Simulation summary

Within LDA, MnZn₃ in R3̄m (remark: not the ground state) is found to have a magnetic moment of 0.37 μB/atom.
Within PET-OMat-S (machine-learned potential), CaGe2 in P63mc is found to have a Θ_D (elastic) of 328.5 K.
Within r²SCAN, SnSi₂GeO₈ in C2 is found to have an average volume per atom of 15.1 A^3/atom.
Within PBEsol, TaSbO₅ in P2/m (-1.2% biaxial strain in the (001) plane) is found to have an electron band mass of 0.30 m₀.
Within rev-vdW-DF2, cubic TaC (+2% uniaxial strain along [111]) is found to have a DOS within ~0.2 eV of E_F of 0.324 states/eV per atom, a ⟨v_F⟩ of 9.307 10⁵ m/s, an elastic strain energy of 5.560 meV/atom and a stress along the uniaxial loading direction (positive for tension) of 8.267 GPa.
MnCoB₂ in Pmn2₁ was studied in PBE, where its DOS within ~0.2 eV of E_F equals 0.507 states/eV per atom, its spin polarization ratio near the Fermi energy equals -46.09 % and its maximum local spin moment equals 1.774 μB.
Within EAM (force field), Fe₅Co₄Ni in P4/mmm is found to have an incompressibility of 174 GPa.
Within LDA, Ru2RhNi in P3m1 (remark: doubtful: it includes the strain energy of another functional's geometry) is found to have a formation energy of 0.08 eV atom⁻¹.
Li2PdAg in Fm-3m was studied in LDA, where its lowest zone-center optical phonon frequency (negative if imaginary) equals 128.6 1/cm.
CuPt-ordered In₂PAs (+1% uniaxial strain along [0001], other dimensions held) was studied in PBE+D3(BJ), where its elastic strain energy equals 0.925 meV/atom and its stress along the uniaxial loading direction (positive for tension) equals 1.079 GPa.
SmLa in R3̄m was studied in SevenNet-0 (machine-learned potential), where its G_H equals 4.18 GPa, its Hill Young's modulus E_H equals 11.99 GPa, its E − E(P4/mmm) equals 0.21 meV/atom, its Poisson's ratio (Voigt–Reuss–Hill average) equals 0.433, its polycrystalline longitudinal elastic wave velocity v_l equals 2.294 km s⁻¹ and its shear sound speed (polycrystalline) equals 0.787 km s⁻¹.
Within PBE, V₆FeGe in Pm3̄ is found to have an average volume per atom of 13.1 A^3/atom.
InGaSeTe in P6̄m2 was studied in PBE+D3(BJ), where its incompressibility equals 27 GPa.
HgRuPBi in R3m was studied in PBE, where its average volume per atom equals 22.3 A^3/atom.
Within PBEsol, alpha-Ti in P63/mmc (remark: without LO-TO splitting) is found to have a highest phonon wavenumber at q = 0 (without LO–TO splitting) of 197 1/cm.
SnHf₂SiO₈ in Immm was studied in MACE-MPA-0 (machine-learned potential), where its average volume per atom equals 11.4 A^3/atom.
Ba₂TaSnO₆ in P4/mmm was studied in r²SCAN (remark: doubtful), where its DOS within ~0.2 eV of E_F equals 0.100 states/eV per atom.
BaCaZn2Ge2 in P-6m2 was studied in PBE, where its DOS within ~0.2 eV of E_F equals 0.371 states/eV per atom, its G_H equals 28.55 GPa, its Hill Young's modulus E_H equals 69.99 GPa, its c11 equals 100.7 GPa, its c12 equals 30.36 GPa and its c13 equals 16.64 GPa.
Mo₃Co in Cmmm was studied in EAM (force field) (remark: doubtful: it relaxed to a cell whose proportions differ from the given one's by over 8%), where its average volume per atom equals 14.8 A^3/atom.
Within MACE-MPA-0 (machine-learned potential), HfZrTiN₃ in C2/m is found to have an incompressibility of 257 GPa.
InGa2AlO6 in R3 (+1.2% biaxial strain in the (0001) plane) was studied in PBEsol, where its average volume per atom equals 10.3 A^3/atom.
Within LDA, MgZnSe₂ in P4/mmm (+2.25% shear strain between [110] and [001]) (remark: doubtful) is found to have a DOS within ~0.2 eV of E_F of 0.163 states/eV per atom.
AgNaF2 in R-3m was studied in PBE+D3, where its electron band mass equals 0.55 m₀.
Within PBE, Zr₂Nb₂Si₃Ge in Pm is found to have a formation energy of -0.69 eV atom⁻¹.